First-principles data

B substituting for Zn (site 1 of 2) in MgZnO2 in Pmma (1 in 8) was studied in DFT (PBEsol), where its substitution energy equals 2.1 eV.

Within SCAN+rVV10, lanthanum at the hafnium position (La$_\text{Hf}$) in Hf$_3$S$_8$Ti in R-3m (1 in 12) (remark: doubtful: the cell isn't fully relaxed) is found to have a substitution energy of 1.2 eV.

Tantalum at the yttrium position (Ta$_\text{Y}$) (12-fold site) in IrRuY$_4$ in C2/c (1 in 16) was studied in DFT (PBEsol), where its substitution energy equals 1.2 eV.

Silicon at the tin position (Si$_\text{Sn}$) (site 3 of 3) in Ru$_5$Sn$_7$ in I4mm (1 in 21) was studied in PET-OMAD-S (machine-learned potential), where its substitution energy equals -0.1 eV.

Within BEEF-vdW, germanium at the indium position (Ge$_\text{In}$) in Bi2Te3-type diindium tritelluride (1 in 14) (remark: doubtful: it includes the strain energy of another functional's geometry) is found to have a substitution energy of 0.5 eV.

Within r²SCAN+D3(BJ)-ATM, aluminum at the tin position (Al$_\text{Sn}$) (site 4 of 4) in Au$_2$InSn$_3$ in P-6m2 (1 in 18) (remark: doubtful) is found to have a substitution energy of 0.0 eV.

Within PET-OMat-S (machine-learned potential), hafnium at the copper position (Hf$_\text{Cu}$) in delafossite CuO$_2$Y in R-3m (1 in 7) is found to have a substitution energy of -0.7 eV.

Te substituting for P in RbZnP in P-6m2 (1 in 12) was studied in DFT (PBEsol) (remark: doubtful), where its substitution energy equals 0.1 eV.

Within hybrid DFT (HSE06), nitrogen at the oxygen position (N$_\text{O}$) (site 3 of 3) in O$_7$V$_2$Y$_2$ in C2/m (1 in 21) (remark: doubtful: it includes the strain energy of another functional's geometry) is found to have a substitution energy of 2.3 eV.

Yttrium at the zirconium position (Y$_\text{Zr}$) in Fe$_3$MoZr$_2$ in R-3m (1 in 12) was studied in MACE-MPA-0 (machine-learned potential), where its substitution energy equals 0.7 eV.

Cadmium at the titanium position (Cd$_\text{Ti}$) in 1T-titanium diselenide (1 in 9) was studied in r²SCAN+D3(BJ)-ATM, where its substitution energy equals 4.0 eV.

Ag substituting for Ir in Ti2IrAl3 in P63/mmc (1 in 6) was studied in PET-OMat-S (machine-learned potential), where its substitution energy equals 2.2 eV.

Copper at the silver position (Cu$_\text{Ag}$) (site 2 of 2) in AgCdKSe$_2$ in P-1 (1 in 6) was studied in MACE-MPA-0 (machine-learned potential), where its substitution energy equals 0.0 eV.

Arsenic at the germanium position (As$_\text{Ge}$) in Cu$_3$GeMg$_2$ in R-3m (1 in 4) was studied in DFT (PBEsol), where its substitution energy equals 0.1 eV.

Within PET-MAD-S 1.6 (machine-learned potential), niobium at the copper position (Nb$_\text{Cu}$) in rhombohedral CuLaO$_3$ (1 in 8) is found to have a substitution energy of -7.5 eV.

Within SevenNet-0+D3(BJ) (machine-learned potential), bromine at the chlorine position (Br$_\text{Cl}$) (site 2 of 2) in CaCl$_6$Na$_2$Pb in R3 (1 in 18) is found to have a substitution energy of 0.4 eV.

Within DFT (r2SCAN), phosphorus at the nitrogen position (P$_\text{N}$) in MnN$_3$Sr$_3$ in P6$_3$/m (1 in 12) is found to have a substitution energy of 0.7 eV.

Within r²SCAN+SOC, niobium at the zirconium position (Nb$_\text{Zr}$) (next to 2 C and 4 N) in CHfNZr in P4mm (1 in 12) (remark: doubtful: it includes the strain energy of another functional's geometry) is found to have a substitution energy of 1.4 eV.

Within hybrid DFT (HSE06), lead at the aluminum position (Pb$_\text{Al}$) (site 2 of 5) in Al$_7$La$_2$Mg in P-4m2 (1 in 28) is found to have a substitution energy of 1.0 eV.

Within MACE-MPA-0 (machine-learned potential), manganese at the copper position (Mn$_\text{Cu}$) in Cu$_3$Ti in P6$_3$/mmc (1 in 18) is found to have a substitution energy of -0.1 eV.

Ir substituting for Co in NbCo4Cu in F-43m (1 in 16) was studied in MACE-MPA-0 (machine-learned potential), where its substitution energy equals -0.2 eV.

Arsenic at the sulfur position (As$_\text{S}$) (site 5 of 6) in S$_3$TeZn$_4$ in Cm (1 in 12) was studied in r²SCAN+D4, where its substitution energy equals 2.2 eV.

Zirconium at the barium position (Zr$_\text{Ba}$) in cubic BaFeO$_3$ in Pm-3m (1 in 8) was studied in hybrid DFT (HSE06) (remark: doubtful: it includes the strain energy of another functional's geometry), where its substitution energy equals -3.2 eV.

Within hybrid DFT (HSE06), Rh substituting for Ir in CuNiIrS4 in Imma (1 in 4) is found to have a substitution energy of -0.4 eV.